Calculations on Ca<sub>3</sub>Pd<sub>15</sub>Bi<sub>2</sub> (P-6m2) with r2SCAN yield a density of 10.38 g/cm3, an E<sub>compound</sub> − E<sub>competing</sub> phases of 19 meV/atom, an energy of cohesion of 4.05 eV atom⁻¹ and a N(E<sub>F</sub>) of 0.41 per eV per atom.
In the lab, TiNiGe (NiTiSi type, Pnma) shows a density of 7.11 g/cm³ (293 K, X-ray density, X-ray diffraction). Calculations on half-Heusler TiNiGe (F-43m) with PBEsol yield a density of 6.81 g/cm3 and an E<sub>compound</sub> − E<sub>competing</sub> phases of -91 meV/atom.
With r2SCAN, we obtain for Tl<sub>2</sub>NbV<sub>5</sub>O<sub>16</sub> (P2<sub>1</sub>/m) a density of 4.65 g/cm3, an E<sub>compound</sub> − E<sub>competing</sub> phases of 23 meV/atom and an energy of cohesion of 5.69 eV atom⁻¹.
Calculations on TaNb<sub>2</sub>Au (P4/nmm) with PBEsol yield a density of 13.47 g/cm3, an E<sub>compound</sub> − E<sub>competing</sub> phases of 24 meV/atom and a N(E<sub>F</sub>) of 0.78 per eV per atom.
Experiment gives Sc2Te3 (phase not stated) a density of 5.29 g/cm³ and a cohesive energy of 4.38 eV per atom (heats of formation). With r2SCAN, we obtain for Sc<sub>2</sub>Te<sub>3</sub> (P-31c) a density of 5.14 g/cm3, an E<sub>compound</sub> − E<sub>competing</sub> phases of -53 meV/atom and an energy of cohesion of 4.42 eV atom⁻¹.
Measurements on NiAl (Pm-3m) find a density of 5.9 g/cm³ (B2, approximate). Calculations on B2 NiAl with r2SCAN yield a density of 6.08 g/cm3, an E<sub>compound</sub> − E<sub>competing</sub> phases of -56 meV/atom, an energy of cohesion of 4.79 eV atom⁻¹ and a N(E<sub>F</sub>) of 0.40 per eV per atom.
With r2SCAN, we obtain for CuP<sub>2</sub>O<sub>6</sub> (C2/c) a density of 3.34 g/cm3, an E<sub>compound</sub> − E<sub>competing</sub> phases of 32 meV/atom and an energy of cohesion of 5.02 eV atom⁻¹.
Calculations on Cr2MnC2 (Cmcm) with r2SCAN yield a density of 6.69 g/cm3, an E<sub>compound</sub> − E<sub>competing</sub> phases of 68 meV/atom, an energy of cohesion of 5.04 eV atom⁻¹ and a N(E<sub>F</sub>) of 0.56 per eV per atom.
With r2SCAN, we obtain for CaLaPb<sub>6</sub> (Fm-3m) a density of 9.84 g/cm3, an E<sub>compound</sub> − E<sub>competing</sub> phases of 5 meV/atom, an energy of cohesion of 3.34 eV atom⁻¹ and a N(E<sub>F</sub>) of 0.63 per eV per atom.
Calculations on Ti30N31 (P3m1) with r2SCAN yield a density of 5.37 g/cm3, an E<sub>compound</sub> − E<sub>competing</sub> phases of 37 meV/atom, an energy of cohesion of 6.62 eV atom⁻¹ and a N(E<sub>F</sub>) of 0.39 per eV per atom.
With r2SCAN, we obtain for CoGa<sub>3</sub>Si<sub>2</sub>O<sub>10</sub> (P2<sub>1</sub>2<sub>1</sub>2) a density of 4.45 g/cm3, an E<sub>compound</sub> − E<sub>competing</sub> phases of 48 meV/atom and an energy of cohesion of 5.46 eV atom⁻¹.
With r2SCAN, we obtain for CaBi<sub>2</sub>O<sub>6</sub> (P-31m) a density of 6.94 g/cm3, an E<sub>compound</sub> − E<sub>competing</sub> phases of 28 meV/atom and an energy of cohesion of 4.11 eV atom⁻¹.
With r2SCAN, we obtain for Ba<sub>7</sub>Sn<sub>9</sub>O<sub>24</sub> (R3m) a density of 7.11 g/cm3 and an energy of cohesion of 5.13 eV atom⁻¹.
With r2SCAN, we obtain for B<sub>6</sub>AsN<sub>4</sub> (P-3) a density of 2.86 g/cm3, an energy of cohesion of 6.30 eV atom⁻¹ and a N(E<sub>F</sub>) of 0.024 per eV per atom.
With r2SCAN, we obtain for ZrZn (Pm-3m) a density of 7.09 g/cm3, an E<sub>compound</sub> − E<sub>competing</sub> phases of -29 meV/atom, an energy of cohesion of 3.90 eV atom⁻¹ and a N(E<sub>F</sub>) of 0.16 per eV per atom.
Calculations on Pt3Rh6Se16 (P2/m) with r2SCAN+rVV10 yield a density of 7.84 g/cm3, an E<sub>compound</sub> − E<sub>competing</sub> phases of 123 meV/atom, an energy of cohesion of 4.23 eV atom⁻¹ and a N(E<sub>F</sub>) of 0.46 per eV per atom.
With r2SCAN, we obtain for YAsP<sub>4</sub> (P2<sub>1</sub>/m) a density of 3.77 g/cm3, an E<sub>compound</sub> − E<sub>competing</sub> phases of 15 meV/atom and an energy of cohesion of 4.05 eV atom⁻¹.
With r2SCAN, we obtain for η-Ti<sub>4</sub>Ni<sub>2</sub>N a density of 6.02 g/cm3, an E<sub>compound</sub> − E<sub>competing</sub> phases of -21 meV/atom, an energy of cohesion of 5.58 eV atom⁻¹ and a N(E<sub>F</sub>) of 0.79 per eV per atom.
With r2SCAN, we obtain for Ag5CrF8 (Pnnm) a density of 6.10 g/cm3, an E<sub>compound</sub> − E<sub>competing</sub> phases of 19 meV/atom and an energy of cohesion of 3.50 eV atom⁻¹.
With r2SCAN, we obtain for TaNb2SnC2 (P-6m2) (no spin) a density of 9.93 g/cm3, an energy of cohesion of 7.01 eV atom⁻¹ and a N(E<sub>F</sub>) of 0.527 per eV per atom.
Calculations on LiGeSi<sub>2</sub>As<sub>3</sub> (P6<sub>3</sub>/m) with r2SCAN+rVV10 yield a density of 3.49 g/cm3, an E<sub>compound</sub> − E<sub>competing</sub> phases of 33 meV/atom and an energy of cohesion of 3.71 eV atom⁻¹.
With r2SCAN, we obtain for V<sub>16</sub>N<sub>17</sub> (P1) a density of 6.10 g/cm3, an E<sub>compound</sub> − E<sub>competing</sub> phases of 57 meV/atom, an energy of cohesion of 5.99 eV atom⁻¹ and a N(E<sub>F</sub>) of 0.16 per eV per atom.
With r2SCAN, we obtain for CaMn6Sn6 (P6/mmm) a density of 7.02 g/cm3, an E<sub>compound</sub> − E<sub>competing</sub> phases of 10 meV/atom, an energy of cohesion of 3.32 eV atom⁻¹ and a N(E<sub>F</sub>) of 0.42 per eV per atom.
With r2SCAN, we obtain for Ru<sub>2</sub>AlB<sub>2</sub> (Cmmm) a density of 7.93 g/cm3, an E<sub>compound</sub> − E<sub>competing</sub> phases of 130 meV/atom, an energy of cohesion of 6.09 eV atom⁻¹ and a N(E<sub>F</sub>) of 0.32 per eV per atom.